| formula | symmetry | method | ⟨q_Bader⟩(Fe) [e] | ⟨q_Bader⟩(P) [e] |
|---|---|---|---|---|
| FeP3 | Im-3 | r2SCAN | 0.45 | -0.15 |